DFT results

Q: What does r²SCAN+rVV10 give for Ag2CrO4 [Pnma]?
A: The mass per unit volume is 5.88 g/cm³, the E_hull (compound itself excluded from the hull) is 9 meV/atom and the E_coh per atom is 4.26 eV per atom.
Experiment gives Ag2CrO4 (Pnma) a density of 5.625 g/cm³ (298 K).